First-principles data

- silver magnesium aluminum telluride AgMg2AlTe4 (#121): ensemble Monte Carlo (on r2SCAN's valleys corrected by HSE06) mean velocity of electrons over their first 50 nm at 20 kV/cm 0.95 10⁷ cm/s, drift velocity of electrons at 20 kV/cm 1.163 10⁷ cm/s